Computed values

## Ti2HfSnS8 (P-1, #2)
r2SCAN+D3(BJ) results
E_mix (ref. TiSnS4 and TiHfS4, both C2/m): 15.74 meV/atom